DFT results

compound & space group & functional & cell volume per atom [Å^3/atom] \\
\hline
Cs$_2$PbSnI$_6$ & #123 & PBEsol & 47.3 \\